Simulation summary

Within r²SCAN with HSE06 band edges, substitutional Ba on the K site (BaK) in KTaP$_{2}$O$_{6}$(P$_{2}$O$_{7}$) (P2$_{1}$2$_{1}$2$_{1}$, no. 19) (remark: further charges may be stable) is found to have a zero-phonon line (ZPL) for hole capture at q = 0 of 4.09 eV, a relaxation energy for hole capture in charge state 0 of 0.99 eV, an average phonon energy ⟨ħω⟩ for hole trapping at a defect of charge 0 of 110 meV, a classical nonradiative hole-trapping barrier (defect charge 0 before capture) of 2.41 eV, a peak emission energy E$_{em}$ for hole capture at charge 0 (if radiative) of 3.09 eV and a luminescence band width at 300 K for capture of a hole by the defect with charge 0 of 0.79 eV.
A Mg vacancy defect (VMg) in magnesium silicon phosphide (MgSiP$_{2}$) (Pna2$_{1}$, no. 33) was studied in r²SCAN with HSE06 band edges (remark: further charges may be stable), where its zero-phonon energy for electron capture at a centre of charge -1 equals 1.38 eV, its relaxation energy E$_{rel}$ (electron capture, initial charge -1) equals 0.24 eV, its average phonon energy for electron capture in charge state -1 equals 42 meV, its lower bound to the Huang-Rhys S factor for electron capture at a centre in charge state -1 equals 5.7, its classical ΔE$_{b}$ for nonradiative electron capture at charge -1 equals 1.36 eV and its E$_{em}$ (radiative e⁻ capture, initial charge -1) equals 1.14 eV.